First-principles data

crystal	space group	case	method	remark	surface energy [J/m2]
LaCoSb$_2$(101) slab	P4/nmm, no. 129	4.0 Å thick film	r2SCAN	-	0.8
Pt3Sn4	C2/m	(001) surface, 10.8 Å film	PET-OMat-S (machine-learned potential)	-	0.7
CoNi2Ga3	P4/mmm	(110) surface, 8.0 Å film	r2SCAN	-	1.4
Au2AgAl	P4/mmm	(110) surface, 8.7 Å film	LDA	doubtful: it includes the strain energy of another functional's geometry	1.2
SrLaAuSTe2	Cmcm	(010) surface, 7.2 Å film	r2SCAN	-	0.5
Ti$_3$AgTe$_6$(11$\bar{2}$0) slab	R$\bar{3}$, no. 148	13.1 Å thick film	N12	doubtful: it includes the strain energy of another functional's geometry	0.3
CoCu$_3$In$_6$(11$\bar{2}$0) slab	P3m1, no. 156	8.9 Å thick film	BEEF-vdW	doubtful: it includes the strain energy of another functional's geometry	0.6
VPd$_5$(010) slab	Cmmm, no. 65	22.8 Å thick film	MEAM (force field)	-	1.8
Ga5AlP4As2	Cm	(010) surface, 11.7 Å film	PBEsol	-	0.8
PtNiCu$_3$(110) slab	Imm2, no. 44	8.4 Å thick film	SevenNet-0 (machine-learned potential)	-	1.4
Cu2ZrTe3	C2/m	(001) surface, 14.3 Å film	PET-OMAD-S (machine-learned potential)	-	0.4
Al$_5$S$_8$(001) slab	F$\bar{4}$3m, no. 216	9.8 Å thick film	HSE06	doubtful: it includes the strain energy of another functional's geometry	0.1